Simulation summary

[r2SCAN meta-GGA] rhombohedral perovskite lanthanum aluminum oxide, diffusion of interstitial He, path: the lowest for long-range travel, charge 0 (remark: rough, as the host's stress is far from linear; depends on the cell's size; not checked against measurements): migration energy Em at ΔV/V0 = -1.5% (hydrostatic) = 0.974 eV, migration energy Em at ΔV/V0 = +1.5% (hydrostatic) = 0.896 eV, migration barrier Em (ε_biaxial = +2%, (001) plane) = 0.678 eV
[r2SCAN meta-GGA] zinc-blende GaP (F-43m), He migration by the interstitial mechanism, path: the lowest for long-range travel, charge 0 (remark: not checked against measurements): migration energy Em at ΔV/V0 = -1.5% (hydrostatic) = 0.797 eV, migration energy Em at ΔV/V0 = +1.5% (hydrostatic) = 0.756 eV, lowest migration barrier over all orientations under -2% biaxial strain in the (001) plane = 0.801 eV, lowest migration barrier over all orientations under +2% biaxial strain in the (001) plane = 0.740 eV, activation energy for migration in the most favorable orientation, uniaxially stressed along [110] to -1% strain = 0.763 eV, activation energy for migration in the most favorable orientation, uniaxially stressed along [110] to +1% strain = 0.749 eV